Calculated properties

compound & case & theory & remark & result \\
\hline
non-crystalline SiO$_{2}$ with 4.1 surface OH per nm² & reaction O-H* + SiMe3(OEt) → O-SiMe2(OEt)* + CH4 (first ligand exchange), 1.45 nm² slab cell & rev-vdW-DF2//r²SCAN+rVV10 & not checked against measurements; one patch of a glass that a learned potential made & reactant adsorption energy (negative if bound) -1.04 eV; energy of the separated products relative to the separated reactants -1.59 eV; reaction energy from separated reactants to separated products, best site found -2.09 eV; reaction energy from separated reactants to adsorbed products, before desorption -1.70 eV; E$_{des}$ of the gaseous product 0.12 eV \\
two-atom system of uncharged Na and In in free space & b = 0 trajectory on the lowest electronic state found, as a function of relative translational energy & scalar-relativistic ωB97M-V & not checked against measurements & distance of closest approach at 1 eV 2.195 Å; distance of closest approach at 3 eV 1.926 Å; distance of closest approach at 10 eV 1.561 Å; distance of closest approach at 30 eV 1.269 Å; distance of closest approach at 100 eV 0.994 Å; distance of closest approach at 300 eV 0.742 Å \\
inner-sphere complexation of [Zn(H$_{2}$O)$_{6}$]²⁺ with I⁻ in water to give [ZnI(H$_{2}$O)$_{5}$]⁺ and H$_{2}$O & - & ωB97M-V/SMD//B3LYP-D4 with 12 explicit outer waters plus a DLPNO-CCSD(T) correction found without them & the same calculation in ωB97M-V/SMD missed its lab check; the method's mean absolute error on like measurements is 2.3 log units & base-10 logarithm of the binding constant K at 25 °C 0.0 \\
gaseous AsClBr⁻ & singlet, anion of: bromochloroarsenic & ωB97X-D3(BJ) & a ground state's spin is unsure & energy of zero-point vibrations 0.045 eV \\